ordered Hf<sub>0.5</sub>Zr<sub>0.5</sub>O<sub>2</sub> in No. 7, Mn-for-Hf substitution (Mn<sub>Hf</sub>), polar orthorhombic phase, Hf and Zr in alternate (001) planes, charge -2, spin 5/2, about C1 symmetry, nucleus: Zr with 7 O at 2.06 to 2.26 Å, 3.43 Å from the atom with the most spin
functional: DD-PBE0 on HSE06 geometries
remark: hardly checked against measurements for such a metal; the isotropic part is numerically unsure by about 3 MHz; the isotropic part lacks core polarization
a<sub>iso</sub>(⁹¹Zr): -0.30 MHz

monoclinic ZrO2 in P21/c, Cl on O's site next to interstitial O, charge -2, spin 1/2, on the O site with 3 Zr at a mean 2.09 Å, about C1 symmetry, nucleus: Zr with 7 O at 2.05 to 2.21 Å, 3.38 Å from the atom with the most spin
functional: HSE06
remark: hardly checked against measurements for such a metal; much of the isotropic part may be the PAW potential's error; the isotropic part is numerically unsure by about 3 MHz; the orbital term is left out, and may be large; the isotropic part lacks core polarization
a<sub>iso</sub>(⁹¹Zr): -5.72 MHz